[r2SCAN meta-GGA] Cu2La in P6/mmm, no. 191: elastic constant C13 = 51.83 GPa, elastic constant C33 = 83.26 GPa, elastic constant C44 = 17.58 GPa, intraband plasma frequency ωp (isotropic average) = 5.257 eV, bare in-plane plasma frequency ωp,ab = 5.649 eV, c-axis Drude plasma frequency = 4.370 eV
[EAM (force field)] Au: G_VRH = 27.53 GPa, Young's modulus (Voigt–Reuss–Hill average) = 78.30 GPa, elastic constant C11 = 186.5 GPa, elastic constant C12 = 157.5 GPa, elastic constant C44 = 42.21 GPa, ν_VRH = 0.422 [measured: shear modulus = 27 GPa (approximate value), Young's modulus = 79 GPa (fcc), C11 = 192.9 GPa (single crystal), C12 = 157 GPa (fcc), C44 = 41.95 GPa (single crystal, 293 K, adiabatic), Poisson's ratio = 0.42 (fcc, as drawn)]